{"formula": "Nb1 Se4 W1", "sg": "Cm", "xc": "HSE06", "average DOS within approximately ±0.2 eV of the Fermi level [states/eV per atom]": 0.362}
{"formula": "zirconium ditelluride (ZrTe2)", "sg": "R-3m", "xc": "r2SCAN+D3(BJ)", "average DOS within approximately ±0.2 eV of the Fermi level [states/eV per atom]": 0.215}
{"formula": "Hf1 Mn2 O6", "sg": "P-31m", "xc": "PBEsol", "remark": "not the ground state", "heat of formation [eV per atom]": -2.34}
{"formula": "Ga1 Ru2 W1", "sg": "P4/mmm", "xc": "PET-OMat-S (machine-learned potential)", "volume [Å³ per atom]": 14.4}
{"formula": "SrCa5S6", "sg": "C2/m", "xc": "PET-OMat-S (machine-learned potential)", "volume [Å³ per atom]": 24.1}
{"formula": "Al2 C1 Te1", "sg": "P-4m2", "xc": "r2SCAN+SOC", "average DOS within approximately ±0.4 eV of the Fermi level [states/eV per atom]": 0.165}
{"formula": "C2 Mg1 Mn1 O6", "sg": "R-3", "case": "-1.5% (10-10) biaxial strain", "xc": "HSE06", "remark": "without LO-TO splitting", "highest Γ-point phonon frequency [1/cm]": 1496}
{"formula": "Cd6 S3 Se2 Te1", "sg": "R3m", "xc": "PBEsol", "C44 [GPa]": 13.12, "Hill-averaged Poisson ratio": 0.368, "longitudinal wave velocity of the polycrystalline aggregate [km s⁻¹]": 3.712, "transverse elastic wave velocity in the polycrystal [km s⁻¹]": 1.696, "θ_D from elastic constants [K]": 189.1}
{"formula": "LaHI2", "sg": "P63/mmc", "xc": "rVV10", "remark": "without LO-TO splitting", "highest Γ-point phonon frequency [1/cm]": 868}
{"formula": "Al2 Sr1 Y1", "sg": "Fm-3m", "xc": "PBEsol", "remark": "doubtful: two programs disagree under PBEsol", "e-ph coupling constant": 0.468}
{"formula": "Ca1 K1 Na1 Sn1", "sg": "F-43m", "xc": "PBEsol", "effective mass of electrons [m_0]": 0.23}
{"formula": "As2Se3", "sg": "C2/m", "case": "-1% uniaxial strain along [010]", "lab value": "unstrained As2Se3 (phase not stated): smallest direct gap = 2.2 eV (single crystal, optical absorption and photoconduction)", "xc": "HSE06+D3(BJ)", "calculated lowest direct band-gap energy E_dir [eV]": 1.069}
{"formula": "Mg1 N4 Sc2 Sn1", "sg": "I-42m", "xc": "r2SCAN", "volume [Å³ per atom]": 14.3}
{"formula": "Br1 I4 In1 K4", "sg": "Cm", "xc": "PET-MAD-S 1.6+D3(BJ) (machine-learned potential)", "heat of formation [eV per atom]": -1.70}
{"formula": "CaAu2Ga3", "sg": "P6/mmm", "xc": "PET-MAD-S 1.6 (machine-learned potential)", "C44 [GPa]": 12.39, "Hill-averaged Poisson ratio": 0.381, "longitudinal wave velocity of the polycrystalline aggregate [km s⁻¹]": 3.248, "transverse elastic wave velocity in the polycrystal [km s⁻¹]": 1.425, "θ_D from elastic constants [K]": 178.1}
{"formula": "Hg1 La2 Pt2", "sg": "Immm", "xc": "SevenNet-0 (machine-learned potential)", "remark": "doubtful: it relaxed to a cell whose proportions differ from the given one's by over 8%", "K_0 [GPa]": 82}
{"formula": "Cl4 La4 S1 Se3", "sg": "Pm", "case": "+2.4% (001) biaxial strain", "xc": "r2SCAN", "ε_s": 22.7}
{"formula": "Cd1 S2 Se1 Zn2", "sg": "P3m1", "xc": "r2SCAN", "heat of formation [eV per atom]": -0.63}
{"formula": "Ag1 Al1 Co2", "sg": "P3m1", "case": "ε_[1-100] = -1%, uniaxial", "xc": "HSE06", "magnetization M [μB/atom]": 1.03}
{"formula": "Cu1 Nb2 O1 S5", "sg": "P1", "case": "ε_[010] = +3%, uniaxial", "xc": "HSE12s", "average DOS within approximately ±0.2 eV of the Fermi level [states/eV per atom]": 0.217, "energy difference ΔE with respect to the unstrained lattice [meV/atom]": 2.988, "uniaxial stress (tension positive) [GPa]": 1.519}
{"formula": "Pd3 Pt1 Si4 Ti2 Zr2", "sg": "Fmm2", "xc": "PBEsol", "remark": "doubtful", "ε_s": 23.5}
{"formula": "Ag2 As1 Cu4 P1 S8", "sg": "Pm", "xc": "LDA", "remark": "doubtful: it includes the strain energy of another functional's geometry", "heat of formation [eV per atom]": -0.27}
{"formula": "S1 Se1 V1", "sg": "P63mc", "xc": "rVV10", "remark": "without LO-TO splitting", "highest Γ-point phonon frequency [1/cm]": 366}
{"formula": "Cu2InAlS4", "sg": "I-42m", "case": "-4.5% uniaxial strain along [001]", "xc": "HSE06", "calculated band gap [eV]": 1.73}